First-principles data

## LaAu3As2 (P-1), Zr substituting for La, 1 in 4
HSE06 results
electronic DOS in a window of about ±0.4 eV centered on the Fermi energy: 0.197 states/eV per atom

## LiS2Y (I4_1/amd), neutral point defect O_i, 32-atom cell, from the pure elements
r2SCAN+rVV10 results
formation energy: -1.05 eV

## NaRbSe (P4/nmm), neutral point defect O_i, 24-atom cell
r2SCAN results
max. displacement of host atoms: 0.347 Å

## Al2O6Sr3 (I4/mmm), point defect S_O (next to 2 Al), 1 in 24
MACE-MPA-0+D3(BJ) (machine-learned potential) results
substitution energy E_sub: 4.50 eV

## Nb2Ni (I4/mcm), (100) surface, 12.3 Å film
HSEsol results
electronic DOS in a window of about ±0.2 eV centered on the Fermi energy: 0.801 states/eV per atom

## AgCd2GaO4 (I-42m)
WC results
remark: doubtful: the average over energy may be far from the value at the Fermi level itself, and can even change the other way
electronic DOS in a window of about ±0.4 eV centered on the Fermi energy: 0.254 states/eV per atom

## orthorhombic N2SiZn (Pna2_1)
HSE06 results
computed maximum bandgap in the neighbourhood of the Fermi energy: 4.819 eV
computed ε(lowest unoccupied) − ε(highest occupied): 4.819 eV

## Fe2O3 (R-3c), point defect Al_Fe, 1 in 16
r2SCAN+rVV10 results
remark: doubtful: the cells may be in different spin or electronic states, so their differences needn't come from the stated change
substitution energy E_sub: -4.43 eV

## BaCoSi (P4/nmm)
r2SCAN results
magnetic moment per atom: 0.10 μ_B/atom

## NbMo (Fd-3m), (111) surface, 11.1 Å film
HSE06 results
computed band gap E_g: 0.00 eV

## CoCuGaO4 (Imma), point defect Mn_Co, 1 in 4
r2SCAN results
remark: not the ground state; doubtful
a: 5.870 Å
b: 5.869 Å
length of lattice vector c: 8.306 Å
mean distance between the dopant and its 4 nearest neighbours: 1.959 Å
relative variation of the volume per atom: 0.547 %

## CuNiCo6Al4 (I4/mmm)
LDA results
electronic DOS in a window of about ±0.4 eV centered on the Fermi energy: 1.048 states/eV per atom
spin polarization near the Fermi level: -33.12 %
largest local spin magnetic moment μ_spin: 0.605 μB

## hexagonal B2Ti, point defect Pb_Ti, 1 in 8
r2SCAN results
electronic DOS in a window of about ±0.4 eV centered on the Fermi energy: 0.215 states/eV per atom

## CaIMgSb (R-3m)
r2SCAN+D3(BJ) results
orientationally averaged effective hole mass (harmonic average): 0.454 mₑ

## Fe3Ge2Zr (P6_3/mmc)
r2SCAN+rVV10 results
electronic DOS in a window of about ±0.4 eV centered on the Fermi energy: 0.643 states/eV per atom
spin polarization near the Fermi level: -12.24 %
largest local spin magnetic moment μ_spin: 2.816 μB

## La2Rh2In3 (C2/m), (100) surface, 14.1 Å film
r2SCAN+SOC results
remark: doubtful: it includes the strain energy of another functional's geometry
specific surface energy: 0.96 J/m2